DFT results

Crystal, Symmetry, Case, Functional, Remark, Surface energy [J/m2]
K2S3, Cmc21, "(100) surface, 7.2 Å film", DFT (LDA), doubtful: it includes the strain energy of another functional's geometry, 0.4
Ta2Ni3Zn intermetallic, "P63/mmc, no. 194", "(10-10) face, t_film = 8.4 Å", AM05, doubtful: it includes the strain energy of another functional's geometry, 3.1
CaH2PbO2Br2, "Cm, no. 8", "(010) face, t_film = 5.8 Å", DFT (LDA), doubtful: it includes the strain energy of another functional's geometry, 0.6
Heusler YCu2In, "Fm-3m, no. 225", "(110) face, t_film = 9.2 Å", DFT (LDA), doubtful: it includes the strain energy of another functional's geometry, 1.7
Pd5Zn6 intermetallic, "C2/m, no. 12", "(010) face, t_film = 12.8 Å", DFT-r2SCAN, -, 1.2
magnesium cadmium mercury telluride (MgCd2Hg2Te5), "Imm2, no. 44", "(100) face, t_film = 9.2 Å", DFT-HSE06, -, 0.2
IrB, P4/nmm, "(100) surface, 12.8 Å film", DFT-r2SCAN, -, 2.4
CsH (cesium hydride), "P63/mmc, no. 194", "(10-10) face, t_film = 14.9 Å", DFT-HSE06, -, 0.2
rubidium telluride (Rb2Te5), "C2/m, no. 12", "(001) face, t_film = 5.1 Å", DFT-HSE06, -, 0.1
AuGa2 intermetallic, "Fm-3m, no. 225", "(111) face, t_film = 14.0 Å", PET-MAD-S 1.6 (machine-learned potential), -, 0.8
Au2CuSn3 intermetallic, "P6322, no. 182", "(11-20) face, t_film = 3.7 Å", HISS, doubtful: it includes the strain energy of another functional's geometry, 0.6
uranium cobalt germanide (UCoGe), "Pnma, no. 62", "(010) face, t_film = 4.3 Å", rVV10, doubtful: it includes the strain energy of another functional's geometry, 1.5
TaCo2Ni intermetallic, "R-3m, no. 166", "(0001) face, t_film = 18.5 Å", MACE-MPA-0 (machine-learned potential), -, 2.7
lithium chromium selenide (LiCrSe2), "R-3m, no. 166", "(11-20) face, t_film = 3.7 Å", r²SCAN+rVV10, -, 0.8
Sr3Au2Sn intermetallic, "P4/mmm, no. 123", "(101) face, t_film = 3.6 Å", PET-MAD-S 1.6 (machine-learned potential), -, 0.8
Pt3S2Se2Te2, "Cm, no. 8", "(010) face, t_film = 7.7 Å", SG4, doubtful: it includes the strain energy of another functional's geometry, 1.0
InGa2Sn intermetallic, "P4/nmm, no. 129", "(100) face, t_film = 9.8 Å", DFT (LDA), doubtful: it includes the strain energy of another functional's geometry, 0.5
Cu7GaAl4 intermetallic, "P-1, no. 2", "(001) face, t_film = 12.6 Å", PET-OMat-S (machine-learned potential), -, 1.0
Ta4W intermetallic, "I4/m, no. 87", "(100) face, t_film = 10.9 Å", PET-OMat-S (machine-learned potential), -, 2.8
yttrium silicide (Y3Si), "Pnma, no. 62", "(010) face, t_film = 9.0 Å", DFT-r2SCAN, -, 1.2
Mo2Ru4CuAl intermetallic, "R-3m, no. 166", "(11-20) face, t_film = 10.6 Å", DFT-PBEsol, -, 2.8
CrCo5Ga4 intermetallic, "P4/mmm, no. 123", "(110) face, t_film = 4.0 Å", PET-OMat-S (machine-learned potential), -, 1.6
BaNiGa2 intermetallic, "R-3m, no. 166", "(11-20) face, t_film = 8.3 Å", SevenNet-0 (machine-learned potential), -, 0.7
Ir4Rh, I4/m, "(110) surface, 8.5 Å film", DFT-PBEsol, -, 3.6
magnesium beryllium selenide (MgBeSe2), "Cm, no. 8", "(010) face, t_film = 3.8 Å", DFT-r2SCAN, -, 0.4
Mg3IrCu intermetallic, "Cmcm, no. 63", "(100) face, t_film = 4.4 Å", PET-OMAD-S (machine-learned potential), -, 1.0
lanthanum palladium phosphide (LaPdP), "P63/mmc, no. 194", "(11-20) face, t_film = 4.2 Å", SG4, doubtful: it includes the strain energy of another functional's geometry, 1.3
CuIn2Se3Cl, "Cm, no. 8", "(010) face, t_film = 4.1 Å", DFT-r2SCAN, -, 0.3
hafnium titanium bismuth antimonide (Hf2Ti2BiSb), "I4mm, no. 107", "(100) face, t_film = 5.9 Å", r²SCAN+SOC, doubtful: it includes the strain energy of another functional's geometry, 1.6
scandium tantalum carbide (Sc2Ta3C4), "C2/m, no. 12", "(001) face, t_film = 20.6 Å", HSE12, doubtful: it includes the strain energy of another functional's geometry, 1.8
SrTeF6, C2/m, "(100) surface, 4.5 Å film", DFT-r2SCAN, -, 0.3
Zr2Pd3NiAl2, P3m1, "(11-20) surface, 6.3 Å film", MACE-MPA-0 (machine-learned potential), -, 1.6